DFT results

PBEsol on HSE06 geometries predicts that a bismuth–carbon defect pair (Bi_Ge–C_Ge) in alpha-Ge (at the measured lattice, charge 0, spin 1/2, about C3v symmetry, nucleus: Ge with 3 Ge at 2.43 Å and 1 Bi at 2.72 Å, 4.47 Å from the atom with the most spin, mean of 3 alike) (remark: the isotropic part lacks core polarization) has an isotropic component of the germanium-73 hyperfine tensor of -13.8 MHz and a b(⁷³Ge) (hyperfine tensor with A∥ = a + 2b) of -2.68 MHz.
r2SCAN on HSE06 geometries gives vanadium at an interstitial site in zincblende Si0.5Ge0.5 (an ordered alloy, charge +2, spin 3/2, about Td symmetry, nucleus: Ge with 4 Si at 2.40 to 2.46 Å and 1 V at 2.82 Å, 2.82 Å from the atom with the most spin, mean of 6 alike) (remark: the isotropic part lacks core polarization) an isotropic component of the germanium-73 hyperfine tensor of -0.78 MHz and a b(⁷³Ge) (hyperfine tensor with A∥ = a + 2b) of -1.44 MHz.